The initial uptake of tetrakis(dimethylamido)molybdenum after the inhibitor aniline (100 Pa; a full layer wherever it stays) on bare TiN(100) versus amorphous Al2O3 with 7.2 OH per nm² (precursor at 10 Pa) was studied in transition-state theory on rev-vdW-DF2//r2SCAN+rVV10 (no better than guessing on published processes) (remark: this method missed its lab check on sticking probabilities; first steps on ideal surfaces, not a film's selectivity; one patch of a glass that a learned potential made; the slab has a lower form; this approach missed its lab check on selectivity; uptake on TiN(100) is rough), where its lg of the uptake rate on TiN(100) relative to that on Al2O3, at 150 °C equals -56.9, its lg of the uptake rate on TiN(100) relative to that on Al2O3, at 250 °C equals -47.4 and its lg of the uptake rate on TiN(100) relative to that on Al2O3, at 350 °C equals -40.1.